DFT-r2SCAN gives Pt4GeSi3 [Pm, no. 6] ((100) plane strained biaxially by -2.4%) a density of states within about 0.2 eV of the Fermi energy of 0.246 states/eV per atom, a ΔE vs. the undeformed cell of 16.57 meV atom⁻¹ and an average in-plane stress (tensile positive) of -6.902 GPa. LDA (VWN) predicts that α-titanium monoxide [C2/m, no. 12] has a density of states within about 0.2 eV of the Fermi energy of 0.403 states/eV per atom. DFT-PBE gives Mn2OTe [P-6m2, no. 187] (remark: doubtful) a density of states within about 0.2 eV of the Fermi energy of 0.325 states/eV per atom. WC gives Mg6As3Bi [R-3m] (+1.5% biaxial strain in the (0001) plane) a density of states within about 0.2 eV of the Fermi energy of 0.211 states/eV per atom. vdW-DF-cx predicts that Li2CuBi [Fm-3m, no. 225] has a density of states within about 0.2 eV of the Fermi energy of 0.333 states/eV per atom and an average band velocity magnitude at EF of 7.261 10⁵ m/s. SCAN gives ScTa [P4/mmm] a density of states within about 0.2 eV of the Fermi energy of 1.002 states/eV per atom. DFT-r2SCAN gives SrPtAs [P63/mmc, no. 194] (-3.6% [1-100] uniaxial strain, lateral dimensions fixed) a density of states within about 0.2 eV of the Fermi energy of 0.515 states/eV per atom, a ΔE vs. the undeformed cell of 16.77 meV atom⁻¹ and a uniaxial stress (tension positive) of -6.608 GPa. DFT-PBEsol predicts that Au3Ag2In2Sn2 [Imm2, no. 44] has a density of states within about 0.2 eV of the Fermi energy of 0.355 states/eV per atom. SCC-DFTB (tight binding) predicts that 2H-silver (+1% [0001] uniaxial strain, lateral dimensions fixed) has a density of states within about 0.2 eV of the Fermi energy of 0.354 states/eV per atom, an average band velocity magnitude at EF of 10.81 10⁵ m/s, a ΔE vs. the undeformed cell of 1.000 meV atom⁻¹ and a uniaxial stress (tension positive) of 1.450 GPa. DFT-PBEsol predicts that Ni3Fe [R-3m, no. 166] (-1.2% uniaxial deformation along [0001]) has a density of states within about 0.2 eV of the Fermi energy of 1.183 states/eV per atom, an average band velocity magnitude at EF of 2.761 10⁵ m/s, a degree of spin polarisation around EF of -68.22 %, a largest single-site spin moment (m_max) of 2.467 Bohr magnetons, a ΔE vs. the undeformed cell of 2.015 meV atom⁻¹ and a uniaxial stress (tension positive) of -4.795 GPa. Experiment gives unstrained Ni3Fe (Cu3Au type, Pm-3m) an ordered moment of 2.97 μB (for Fe, ordered, neutron diffraction). DFT-r2SCAN predicts that hcp copper [P63/mmc, no. 194] has a density of states within about 0.2 eV of the Fermi energy of 0.308 states/eV per atom and an average band velocity magnitude at EF of 10.53 10⁵ m/s. SCAN gives TbAg2Ga [Fm-3m, no. 225] (-2.4% uniaxial deformation along [001]) a density of states within about 0.2 eV of the Fermi energy of 1.427 states/eV per atom, an average band velocity magnitude at EF of 1.804 10⁵ m/s, a degree of spin polarisation around EF of -80.61 % and a largest single-site spin moment (m_max) of 5.865 Bohr magnetons. LAK gives Li4NiHg2Sn [R3m, no. 160] (+1.6% uniaxial deformation along [0001]) a density of states within about 0.2 eV of the Fermi energy of 0.322 states/eV per atom. DFT-PBEsol predicts that SrCaHfIrO6 [I-4, no. 82] (+0.75% uniaxial deformation along [100]) has a density of states within about 0.2 eV of the Fermi energy of 0.445 states/eV per atom, a degree of spin polarisation around EF of -47.05 %, a largest single-site spin moment (m_max) of 0.521 Bohr magnetons, a ΔE vs. the undeformed cell of 0.325 meV atom⁻¹ and a uniaxial stress (tension positive) of 1.217 GPa. DFT (LDA) gives Au [Fm-3m] a density of states within about 0.2 eV of the Fermi energy of 0.279 states/eV per atom and an average band velocity magnitude at EF of 13.48 10⁵ m/s. DFT-PBE gives MoRe6Co [P-6m2, no. 187] a density of states within about 0.2 eV of the Fermi energy of 0.839 states/eV per atom.